DFT (r2SCAN) predicts that an O atom (bonded to 4 In; 3.83 Å from the defect) at interstitial H (charge +1; as a hydroxyl; nearest metals In at 2.4 Å, In at 2.7 Å, In at 2.8 Å, In at 2.9 Å and In at 3.7 Å) in a-In2O3 (remark: such values missed their lab check; a learned potential made the glass) has a quadrupole coupling C_Q of ¹⁷O of 2.04 MHz and a field-gradient asymmetry η of 0.29.

HSE06 on r²SCAN geometries gives a Ga atom (bonded to 4 O at 1.83 to 1.88 Å) in amorphous In-Ga-Zn oxide (In:Ga:Zn = 1:2:1) (defect-free, quenched sample 5) (remark: such values missed their lab check; a learned potential made the glass) a quadrupole coupling C_Q of ⁷¹Ga of 18.0 MHz.

r²SCAN+rVV10 on rev-vdW-DF2 geometries predicts that an ordered monolayer of the phosphonic acid C7H9O3P (R-PO(OH)2 → RPO3H* + ½ H2, R = benzyl) on clean Co(0001) single-crystal surface (3.81 molecules per nm², 2 per cell) (remark: not checked against measurements; uncertain by about 0.2 μB) has a change in the ferromagnetic slab's spin moment on coating of 0.4 μB per molecule.

hybrid DFT (HSE06) predicts that the Mg_Si defect in beta-carborundum (3C polytype, charge +1, spin 3/2, about Td symmetry, nucleus: C with 4 Si at 1.88 to 1.89 Å, 2.92 Å from the atom with the most spin, mean of 12 alike) has a principal ¹³C hyperfine value (smallest in size) of 1.31 MHz, a principal ¹³C hyperfine value (middle in size) of 1.37 MHz, a principal ¹³C hyperfine value (largest in size) of 7.21 MHz and a core-polarization part of the isotropic ¹³C hyperfine coupling of -2.10 MHz.

binary-encounter-Bethe (BEB) theory on G0W0 levels//ωB97X-D3(BJ) predicts that gaseous NiPr2 (name: diisopropylaminyl radical) (remark: this method missed its lab check) has a peak total electron-impact ionization cross section of 19.7 Å².

rev-vdW-DF2 predicts that the reaction Ru(EtCp)(dmpd)* + O* → Ru(CH3C(CH2)CHC(CH2)CH2)(EtCp)* + OH* on Ru(10-15) (dmpd: 2,4-dimethylpentadienyl) (remark: the barrier may be far too high, as the path may not begin at the reactant's lowest pose) has a C-H distance in the transition state (breaking bond) of 1.43 Å, a H-O distance in the transition state (forming bond) of 1.35 Å and a magnitude of the transition state's imaginary frequency (rigid slab) of 1656 cm-1.

HSE06 + one-dimensional multiphonon theory predicts that the O_N defect in h-boron nitride in P63/mmc (net spin 0 μB at charge +1 and 1 μB at charge 0) (remark: the carrier changes its orbital on the way; from an extrapolated curve; near or past the s-wave limit, so it only shows fast capture; such values missed their lab check badly, and real capture can be far faster) has a direct multiphonon capture cross-section at 300 K (electron capture at charge +1) of 8.4e-13 cm², a direct multiphonon capture cross-section at 150 K (electron capture at charge +1) of 1.7e-12 cm², a direct multiphonon capture cross-section at 450 K (electron capture at charge +1) of 5.4e-13 cm², a direct multiphonon capture coefficient at 300 K (electron capture at charge +1) of 9.1e-06 cm³/s and an activation energy of the capture cross-section near 300 K (electron capture at charge +1) of -0.03 eV.

r²SCAN+rVV10 predicts that C2H4 adsorbed on bare rutile TiO2(110) (coverage 0.87 per nm², intact) (remark: depends on the slab's thickness) has an adsorption energy (negative if bound) of -0.62 eV.

r²SCAN ΔSCF on r²SCAN+rVV10 geometries predicts that a Ti atom (in Cl3Ti; bonded to 3 Cl, and to P of the surface) of the adsorbed product of the step TiCl4 → TiCl3* + Cl* on InP(110) (clean surface) (coverage 0.68 per nm²) (remark: not checked against measurements; the product may have lower forms; less sure, as electrons probably drifted into a level that the hole pulls down; less sure for a transition metal in a compound) has a core-level Ti 2p3/2 binding-energy shift (relative to Ti bonded to 4 Cl in gaseous TiCl4) of -3.57 eV and a final-state (screening) part of the Ti 2p3/2 shift (relative to Ti bonded to 4 Cl in gaseous TiCl4) of -3.09 eV.

r²SCAN on r²SCAN+rVV10 geometries predicts that a Cl atom (bonded to Ga; accepting an H bond from O; one of 2 alike) of intact adsorbed GaCl3 on a-HfO2 (6.7 OH/nm²) (coverage 0.84 per nm²) (remark: one small patch, and a learned potential made the glass; a bond of the surface opens) has a Bader charge of Cl (ground state) of -0.60 e, a Bader charge of Cl (with the core hole, counting its charge) of 0.10 e and an adsorbate's gain of Bader electrons with the core hole (which overstates the charge transfer) of 0.16.

r²SCAN on HSE06 geometries predicts that Si_Al–Cl_O in α-aluminum(III) oxide in R-3c (charge +1, spin 1/2, about C1 symmetry, nucleus: O with 1 Si at 1.72 Å and 3 Al at 1.89 to 2.15 Å, 1.72 Å from the atom with the most spin) (remark: this charge is never the stable one) has a net spin on the atom (in its Voronoi cell) of 0.043 electrons.

HSE06 on r²SCAN geometries predicts that an O atom (bonded to 3 In and 1 Zn; 3.37 Å from the defect) at an O vacancy (charge +2; the missing O was bonded to 2 In, 1 Ga and 1 Zn; nearest metals In at 1.9 Å, Ga at 2.0 Å, In at 2.6 Å, In at 2.9 Å and Zn at 3.2 Å) in a-In–Ga–Zn–O with cation ratio In:Ga:Zn = 3:1:2 (remark: such values missed their lab check; a learned potential made the glass; includes a lasting rearrangement of the glass) has a quadrupole coupling C_Q of ¹⁷O of 2.26 MHz.

RPBE//rev-vdW-DF2 predicts that Ir–CH2CHCHCH2 bond cleavage in adsorbed Ir(CH2CHCHCH2), giving Ir* + CH2CHCHCH2*, on Ir(100) (remark: this method puts whole depositions too far uphill) has a reaction energy (each species adsorbed separately) of 0.10 eV.

HSE06 at r²SCAN's lattice predicts that Si_Al–Be_Al in cubic aluminium arsenide (charge 0, Cs symmetry, local vibrational mode: the 2nd highest of 3) has a harmonic wavenumber (64-site cell, one k-point) of 464 cm-1.

PBEsol (partly with r²SCAN force constants) + T-matrix and Boltzmann transport gives the Mg_Zn defect in ZnInGaO4 (IGZO) in R3m (ordered model, neutral, 1e20 defects/cm³) (remark: the same calculation in r2SCAN missed its lab check; the real, disordered material conducts heat much less well) a mean phonon-defect scattering rate from the force-constant change alone (0.5 THz) of 0.00030 ns⁻¹, a mean phonon-defect scattering rate from the force-constant change alone (1 THz) of 0.0060 ns⁻¹ and a mean phonon-defect scattering rate from the force-constant change alone (1.5 THz) of 0.049 ns⁻¹.

r²SCAN+rVV10 on rev-vdW-DF2 geometries predicts that an ordered monolayer of C6H6O (R-OH → RO* + ½ H2, R = phenyl) on bare RuAl(110) (3.19 molecules per nm², 2 per cell) (remark: not checked against measurements; r2SCAN+rVV10's magnetism here may be an artefact; a ring has leant over, and binds through its carbons) has a reaction energy per molecule (from the uncoated surface and the gas, negative if favourable) of -1.58 eV.

HSE06 on r²SCAN geometries gives an In atom (bonded to 6 O; 3.85 Å from the defect) at an O vacancy holding one H (charge -1; as H on metal; the missing O was bonded to 4 In; nearest metals In at 2.2 Å, In at 2.3 Å, In at 2.5 Å, In at 2.6 Å and Ga at 3.5 Å) in a-In–Ga–Zn–O with cation ratio In:Ga:Zn = 3:1:1 (remark: such values missed their lab check, which had only other elements; a learned potential made the glass; it may ionize in a larger cell; metals trap two of the electrons, and in HSE06 such forms are almost never as stable as charge +1; the sign means little, as η is near 1) a quadrupole coupling C_Q of ¹¹⁵In of 207 MHz.

hybrid DFT (HSE06) gives an O vacancy with added 2 H near the interface of amorphous Al2O3 on β-Ga2O3(-201) (0.7 Å into the amorphous Al2O3 from interface 2) (remark: one site in one model; shallow levels aren't counted; the passivant doesn't stay bonded at the defect; its depth differs with its charge) a stable charge with the Fermi level at the VBM of β-Ga2O3 of 4 e and a stable charge with the Fermi level at the CBM of β-Ga2O3 of 2 e.

hybrid DFT (HSE06) predicts that a vacant oxygen site near the boundary between the Al2O3 overlayer and indium-terminated InP(001) (0.1 Å into the amorphous Al2O3 from interface 1, the upper cation-terminated (001) face of InP against Al2O3, at a site bonded to 1 Al + 2 In) (remark: one site in one model; includes a wider rearrangement of the stack; not converged with the cell's size; a lower structure may be missing; this method missed its lab check) has a transition level above valence band of InP (+2/0) of 0.40 eV, a transition level below conduction band of InP (+2/0) of 0.93 eV, a transition level above valence band of amorphous Al2O3 (+2/0) of 2.10 eV and a transition level below conduction band of amorphous Al2O3 (+2/0) of 3.33 eV.

binary-encounter-Bethe (BEB) theory on G0W0 levels//ωB97X-D3(BJ) predicts that gaseous SiHMe2Cl (name: chlorodimethylsilane) (remark: this method missed its lab check) has a peak total electron-impact ionization cross section of 13.4 Å².

RPBE gives Al3Sc (scandium trialuminide) in Pm-3m (L12 structure, in uniaxial strain normal to (111), lateral lattice held) a true tensile stress (at 1.2% tensile strain) of 2.02 GPa, a true tensile stress (at 3% tensile strain) of 4.62 GPa, a true tensile stress (at 6% tensile strain) of 7.96 GPa, a true tensile stress (at 9% tensile strain) of 10.3 GPa, a true tensile stress (at 12% tensile strain) of 12.0 GPa and a true tensile stress (at 15% tensile strain) of 12.9 GPa.

r²SCAN+rVV10 gives a shorted capacitor of wurtzite Al0.67Sc0.33N (0001) on Pt(111) and under W-ended WN(0001) (8 cation planes thick, ordered alloy with zigzag chains of the rarer cation, fcc Pt and NiAs-type WN strained to fit the film, abrupt single-domain model, polarized toward the top interface, at the interface that the polarization points away from) (remark: not checked against measurements) an areal density of contacts from the film's Al to the electrode's Pt of 21.7 per nm², a shortest length of contacts from the film's Al to the electrode's Pt of 3.01 Å and a mean length of contacts from the film's Al to the electrode's Pt of 3.04 Å.

r²SCAN+rVV10 predicts that the Ni_Cd defect in Mg3CdTe4 in P-43m (an ordered alloy) has a unpaired electrons (charge +1) of 3, a unpaired electrons (charge 0) of 2, a unpaired electrons (charge -1) of 1, a local moment on the Ni atom (charge +1, in its PAW sphere) of 1.39 μB, a local moment on the Ni atom (charge 0, in its PAW sphere) of 1.40 μB and a local moment on the Ni atom (charge -1, in its PAW sphere) of 0.90 μB.

hybrid DFT (HSE06) gives Hf_Y–F_O in cubic yttrium sesquioxide (in its lowest form at each charge) (remark: the supercell may bias an open shell's anisotropy; not checked against measurements) a transition level above the valence band top at a hydrostatic volume change of -1.5% (0/-1) of 5.484 eV, a transition level above the valence band top at a hydrostatic volume change of +1.5% (0/-1) of 5.328 eV, a transition level above the valence band top at -2% biaxial strain in the (001) plane in the most favourable orientation (0/-1) of 5.476 eV, a transition level above the valence band top at +2% biaxial strain in the (001) plane in the most favourable orientation (0/-1) of 5.244 eV, a transition level above the valence band top at -1% strain under uniaxial stress along [110] in the most favourable orientation (0/-1) of 5.403 eV and a transition level above the valence band top at +1% strain under uniaxial stress along [110] in the most favourable orientation (0/-1) of 5.356 eV.

DFT (r2SCAN) gives Mg on Ga's site with added H near the interface of Si3N4 on the polar faces of GaN (5.9 Å into the GaN from interface 1, the Ga face, (0001), of GaN against Si3N4) (remark: one site in one model; not checked against measurements) a binding energy (positive if bound) relative to a free H atom (Fermi level at the VBM of GaN) of 3.38 eV, a binding energy (positive if bound) relative to a free H atom (Fermi level at mid-gap of GaN) of 2.20 eV and a binding energy (positive if bound) relative to a free H atom (Fermi level at the CBM of GaN) of 1.02 eV.

r²SCAN ΔSCF on r²SCAN+rVV10 geometries gives an N atom (in C4H12N2Ti; bonded to 2 C and Ti, and to W of the surface) of the adsorbed product of the step Ti(NMe2)3* → Ti(NMe2)2* + NMe2* (earlier: Ti(NMe2)4 dissociates at its bond to NMe2) on uncovered (110) face of tungsten (coverage 0.88 per nm²) (remark: its lab check passed, but had no case like this; the product may have lower forms) a core-level N 1s binding energy (from the Fermi level, calibrated to one measured line) of 398.45 eV.

r²SCAN on r²SCAN+rVV10 geometries gives an S atom (bonded to C, and to Si and Ti of the surface) of intact adsorbed COS on clean (001) face of TiSi2 in the C54 structure (coverage 0.64 per nm²) (remark: the thin slab distorts; the surface is metastable, as it has a lower form; partly dissociated, with a bond stretched by over 18%) a Bader charge of S (ground state) of -0.74 e, a Bader charge of S (with the core hole, counting its charge) of -0.55 e and an adsorbate's gain of Bader electrons with the core hole (which overstates the charge transfer) of 0.70.

DFT (r2SCAN) gives an O atom (bonded to 3 Ga; 3.83 Å from the defect) at interstitial H (charge +1; as a hydroxyl; nearest metals Ga at 2.4 Å, Zn at 2.6 Å, Ga at 2.6 Å, Zn at 3.1 Å and Ga at 3.1 Å) in amorphous Ga-Zn oxide (Ga:Zn = 5:1) (remark: such values missed their lab check; a learned potential made the glass; includes a lasting rearrangement of the glass) a quadrupole coupling C_Q of ¹⁷O of 5.96 MHz and a field-gradient asymmetry η of 0.25.

r²SCAN molecular dynamics predicts that the recoil ejection of SiF3 from the surface of Si(110), with one H on each top Si atom, then modified (added HF: 2.4 per nm²) (kick along the outward normal to the group SiF3 as a whole, which has 1 Si-Si bond to the surface and whose Si lies 0.95 Å below the highest atom, 1.25 nm² cell at 0 K, one trajectory after a recoil of 5.433 eV) has a gain in potential energy (at 14.8 fs) of 0.62 eV, a gain in potential energy (at 31.3 fs) of 1.49 eV, a gain in potential energy (at 50.8 fs) of 2.38 eV, a gain in potential energy (at 73.3 fs) of 3.25 eV and a gain in potential energy (at 101.8 fs) of 4.12 eV.

DFT (r2SCAN) gives a Ga atom (bonded to 4 O; 3.09 Å from the defect) at an O vacancy (charge 0; the missing O was bonded to 2 Ga and 1 Zn; nearest metals Zn at 1.4 Å, Ga at 1.7 Å, Ga at 3.0 Å, Ga at 3.1 Å and Ga at 3.4 Å) in amorphous oxide of Ga and Zn in the atomic ratio 1:1 (remark: such values missed their lab check; a learned potential made the glass) a quadrupole coupling C_Q of ⁷¹Ga of 20.7 MHz and a field-gradient asymmetry η of 0.13.

DFT (r2SCAN) gives the P_Si defect in zircon-type hafnium(IV) silicate (charge -1) (remark: such values missed their lab check) an initial-state O 1s binding-energy shift from the perfect crystal (mean over 2 atoms 1.5 Å from the defect's centre, the lower in value of 2 sorts there) of 0.22 eV, an initial-state O 1s binding-energy shift from the perfect crystal (one atom 1.5 Å from the defect's centre, the higher in value of 2 sorts there) of 0.38 eV, an initial-state O 1s binding-energy shift from the perfect crystal (one atom 2.3 Å from the defect's centre) of -2.09 eV, an initial-state O 1s binding-energy shift from the perfect crystal (one atom 3.0 Å from the defect's centre) of -0.41 eV, an initial-state O 1s binding-energy shift from the perfect crystal (mean over 2 atoms 3.2 Å from the defect's centre) of -0.50 eV and an initial-state O 1s binding-energy shift from the perfect crystal (one atom 3.4 Å from the defect's centre) of -0.18 eV.

collision-limit rate theory on PW6B95-D3(BJ)//ωB97X-D3(BJ) predicts that the gas-phase ligand exchange Co(tmeda)Cl2 + SiH3N(CH3)2 → Co(N(CH3)2)(tmeda)Cl + SiH3Cl (tmeda: tetramethylethylenediamine) (remark: not checked against measurements; no saddle was found, and the real rate may be far lower) has a log10 of an upper bound on the rate constant in cm³ molecule⁻¹ s⁻¹ (100 °C, high-pressure limit) of -22.9, a log10 of an upper bound on the rate constant in cm³ molecule⁻¹ s⁻¹ (200 °C, high-pressure limit) of -20.2, a log10 of an upper bound on the rate constant in cm³ molecule⁻¹ s⁻¹ (300 °C, high-pressure limit) of -18.4 and a log10 of an upper bound on the rate constant in cm³ molecule⁻¹ s⁻¹ (400 °C, high-pressure limit) of -17.2.